When the etch step (*O)3Si(OH) + HF(g) + H2O(g) → (*O)3SiF + H2O(g) + H2O(g) (HF replacing OH, with H2O as the proton's relay) on α-cristobalite SiO2(101) with 4.9 ≡Si-OH per nm² (one OH per surface Si bearing it) (1.63 nm² supercell) is calculated with transition-state theory on HSE06-D3(BJ)//r2SCAN+rVV10 (remark: r2SCAN+rVV10 missed its lab check on barriers; a lower path may exist), the base-10 logarithm of the forward rate constant in s⁻¹ at 25 °C, with the adsorbed state as the initial state is -7.4, the base-10 logarithm of the forward rate constant in s⁻¹ at 250 °C, with the adsorbed state as the initial state is 1.9 and the base-10 logarithm of the forward rate constant in s⁻¹ at 600 °C, with the adsorbed state as the initial state is 7.0. We ran transition-state theory on r2SCAN+rVV10 on the reaction GeH2* → GeH* + H* (decomposition of an adsorbed fragment; the group's H moves to a surface Si atom that is two bonds from its site) bridging the two atoms of one dimer (Si and Si) on otherwise clean Si0.5Ge0.5(001)-(2×1) strained to the Si lattice constant (−2.0%) (2.36 nm² supercell) (remark: this method missed its lab check on barriers; one random arrangement of the alloy; the path was followed in a higher electronic state) and found that its log10 of k in 1/s for the activated step at a temperature of 400 °C is 7.8. When the reaction O-Ta(NtBu)(NEt2)2* + H2O → O-Ta(NtBu)(NEt2)(OH)* + HNEt2 (co-reactant's ligand exchange; following O-H* + Ta(NtBu)(NEt2)3 → O-Ta(NtBu)(NEt2)2* + HNEt2; the grafted Ta is bonded to one O and one OH of the surface) on hydroxylated hexagonal La2O3(0001), with 10.0 OH per nm² (1.20 nm² cell) is calculated with transition-state theory on rev-vdW-DF2//r2SCAN+rVV10 (remark: r2SCAN+rVV10 missed its lab check on barriers; the barrier may be largely the molecule's release from another site; the products lie above the transition state), the base-10 logarithm of the rate constant (s⁻¹) at 100 °C, with the adsorbed state as the initial state is 10.5, the base-10 logarithm of the rate constant (s⁻¹) at 200 °C, with the adsorbed state as the initial state is 11.0, the base-10 logarithm of the rate constant (s⁻¹) at 300 °C, with the adsorbed state as the initial state is 11.4 and the base-10 logarithm of the rate constant (s⁻¹) at 400 °C, with the adsorbed state as the initial state is 11.6. We ran transition-state theory on RPBE//r2SCAN+rVV10 on the reaction C5H5* → C5H4* + H* (ligand's decomposition on a metal; following CpH → C5H5* + H) on pristine Ta(110) surface (1.23 nm² supercell) and found that its log10 of k in 1/s for the activated step at a temperature of 100 °C is 3.5, its log10 of k in 1/s for the activated step at a temperature of 200 °C is 5.6, its log10 of k in 1/s for the activated step at a temperature of 300 °C is 7.0 and its log10 of k in 1/s for the activated step at a temperature of 400 °C is 8.0. We ran transition-state theory on rev-vdW-DF2//r2SCAN+rVV10 on the reaction O-AlMeCl* + H2O → O-AlCl(OH)* + CH4 (co-reactant's ligand exchange; following O-H* + AlMe2Cl → O-AlMeCl* + CH4; the grafted Al is bonded to two O and one OH of the surface) on hydroxylated monoclinic HfO2(001), with 7.6 bridging OH per nm² (1.06 nm² cell) (remark: r2SCAN+rVV10 missed its lab check on barriers; the barrier may be largely the molecule's release from another site) and found that its log_10 k(400 °C) for barrier crossing by the adsorbed reactant (k in s⁻¹) is 5.8. We ran transition-state theory on rev-vdW-DF2//r2SCAN+rVV10 on the etch step *Pd + *Cl → PdCl(g) (the Pd is an adatom, and takes Cl from the terrace) on Pd(111) with a terrace Cl density of 1.0 per nm² (1.05 nm² supercell) (remark: not checked against measurements; its electronic state is in doubt; the products lie above the transition state; the saddle may be that of another motion) and found that its log10 of the rate constant of the barrier-crossing step at 25 °C, with k in s⁻¹ is 11.1, its log10 of the rate constant of the barrier-crossing step at 250 °C, with k in s⁻¹ is 11.6 and its log10 of the rate constant of the barrier-crossing step at 600 °C, with k in s⁻¹ is 11.9. When the reaction N-GaMe2* + N2H4 → N-GaMe(NHNH2)* + CH4 (co-reactant's ligand exchange; following N-H* + GaMe3 → N-GaMe2* + CH4; the grafted Ga is bonded to one N and one NH2 of the surface) on β-phase Si3N4(0001) at coverages of 6.0 NH2 nm⁻² and 6.0 NH nm⁻² (cell area 1.50 nm²) is calculated with transition-state theory on rev-vdW-DF2//r2SCAN+rVV10 (remark: r2SCAN+rVV10 missed its lab check on barriers), the log_10 k(100 °C) for barrier crossing by the adsorbed reactant (k in s⁻¹) is -4.8, the log_10 k(200 °C) for barrier crossing by the adsorbed reactant (k in s⁻¹) is -1.0, the log_10 k(300 °C) for barrier crossing by the adsorbed reactant (k in s⁻¹) is 1.5 and the log_10 k(400 °C) for barrier crossing by the adsorbed reactant (k in s⁻¹) is 3.2. We ran transition-state theory on HSE06-D3(BJ)//r2SCAN+rVV10 with a ωB97M-V cluster correction on the reaction Ga(C2H5)3(g) → Ga(C2H5)2* + C2H5* (dissociative adsorption) at the two atoms of one dimer (bare Ge and bare Ge) on 2×1-reconstructed Ge(001), otherwise H-terminated (2.56 nm² supercell) (remark: r2SCAN+rVV10 missed its lab check on barriers) and found that its base-10 logarithm of the rate constant (s⁻¹) at 300 °C, with the adsorbed state as the initial state is 5.9, its base-10 logarithm of the rate constant (s⁻¹) at 400 °C, with the adsorbed state as the initial state is 6.9 and its base-10 logarithm of the rate constant (s⁻¹) at 500 °C, with the adsorbed state as the initial state is 7.6. When the ligand transfer F* + SnCl4 → Cl* + SnFCl3, which hands Cl to a top In atom (originally bonded to 3 O and 3 F) on fluorinated bixbyite In2O3(111), with 3.4 F per nm² (1.78 nm² cell) is calculated with transition-state theory on ωB97M-V//r2SCAN+rVV10 (remark: r2SCAN+rVV10 missed its lab check on barriers; a higher saddle may lie on the way; the barrier may be largely the molecule's release from another site; the products lie above the transition state; the reagent may bind far more strongly at the surface's O), the base-10 logarithm of the forward rate constant in s⁻¹ at 150 °C, with the adsorbed state as the initial state is -2.7, the base-10 logarithm of the forward rate constant in s⁻¹ at 250 °C, with the adsorbed state as the initial state is 0.4 and the base-10 logarithm of the forward rate constant in s⁻¹ at 350 °C, with the adsorbed state as the initial state is 2.5. When the reaction H* + H* → H2(g) (recombinative desorption) at two bonded surface atoms (Ga-H and N-H) on otherwise clean GaN(10-10), strained by +1.5% in its plane (1.35 nm² cell) is calculated with transition-state theory on rev-vdW-DF2//r2SCAN+rVV10 (remark: r2SCAN+rVV10 missed its lab check on barriers), the log10 of k in 1/s for the activated step at a temperature of 700 °C is 1.9, the log10 of k in 1/s for the activated step at a temperature of 900 °C is 3.9 and the log10 of k in 1/s for the activated step at a temperature of 1100 °C is 5.3. When the reaction C(CH3)3* → H* + CH2C(CH3)2(g) (β-hydride elimination; the group's β H atom goes to a surface Sb atom that is bonded to its site) at two bonded surface atoms (Al-C(CH3)3 and bare Sb) on otherwise unpassivated AlSb(110) surface (1.61 nm² supercell) is calculated with transition-state theory on RPBE//r2SCAN+rVV10 (remark: not checked against measurements; a lower path may exist), the log10 of k in 1/s for the activated step at a temperature of 400 °C is 0.5, the log10 of k in 1/s for the activated step at a temperature of 550 °C is 2.8 and the log10 of k in 1/s for the activated step at a temperature of 700 °C is 4.4. When the reaction Ti(NMe2)3* → Ti(NMe2)2* + NMe2* (further dissociation; following Ti(NMe2)4 → Ti(NMe2)3* + NMe2*; the grafted Ti is bonded to three Co of the surface) on pristine Co(0001) surface (0.84 nm² supercell) is calculated with transition-state theory on RPBE//r2SCAN+rVV10 (remark: not checked against measurements), the log10 of k in 1/s for the activated step at a temperature of 100 °C is -9.8, the log10 of k in 1/s for the activated step at a temperature of 200 °C is -5.2, the log10 of k in 1/s for the activated step at a temperature of 300 °C is -2.1 and the log10 of k in 1/s for the activated step at a temperature of 400 °C is 0.0. When the reaction Ga(C2H5)3(g) → Ga(C2H5)2* + C2H5* (dissociative adsorption; Ga(C2H5)2 goes to the P atom and C2H5 to the In atom) at two top atoms that face each other across a trough (bare In and bare P) on bare InP(110) (1.47 nm² supercell) is calculated with transition-state theory on HSE06-D3(BJ)//r2SCAN+rVV10 (remark: r2SCAN+rVV10 missed its lab check on barriers), the base-10 logarithm of the rate constant (s⁻¹) at 400 °C, with the adsorbed state as the initial state is 12.2. We ran transition-state theory on RPBE//r2SCAN+rVV10 on the reaction O-H* + AlCl3 → O-AlCl2* + HCl (first ligand exchange) on hydroxylated monoclinic ZrO2(-111), with 2.3 terminal OH, 2.3 bridging OH and 2.3 H2O per nm² (1.33 nm² cell) (remark: r2SCAN+rVV10 missed its lab check on barriers; a higher saddle may lie on the way; other bonds change too) and found that its log_10 k(100 °C) for barrier crossing by the adsorbed reactant (k in s⁻¹) is -0.6, its log_10 k(200 °C) for barrier crossing by the adsorbed reactant (k in s⁻¹) is 2.2, its log_10 k(300 °C) for barrier crossing by the adsorbed reactant (k in s⁻¹) is 4.0 and its log_10 k(400 °C) for barrier crossing by the adsorbed reactant (k in s⁻¹) is 5.3. We ran transition-state theory on HSE06-D3(BJ)//r2SCAN+rVV10 on the reaction AlMe2(OiPr) → AlMe(OiPr)* + Me* (dissociative adsorption) on clean anatase TiO2 (101) surface (cell area 1.16 nm²) (remark: r2SCAN+rVV10 missed its lab check on barriers; a lower path may exist) and found that its log_10 k(100 °C) for barrier crossing by the adsorbed reactant (k in s⁻¹) is 3.1, its log_10 k(200 °C) for barrier crossing by the adsorbed reactant (k in s⁻¹) is 5.3, its log_10 k(300 °C) for barrier crossing by the adsorbed reactant (k in s⁻¹) is 6.7 and its log_10 k(400 °C) for barrier crossing by the adsorbed reactant (k in s⁻¹) is 7.8. We ran transition-state theory on rev-vdW-DF2//r2SCAN+rVV10 on the reaction CH3* + H* → CH4(g) (recombinative desorption) at two bonded surface atoms (Ga-CH3 and N-H) on otherwise unpassivated GaAs(110) surface (1.35 nm² supercell) (remark: r2SCAN+rVV10 missed its lab check on barriers) and found that its log10 of k in 1/s for the activated step at a temperature of 400 °C is -0.7, its log10 of k in 1/s for the activated step at a temperature of 550 °C is 1.9 and its log10 of k in 1/s for the activated step at a temperature of 700 °C is 3.7.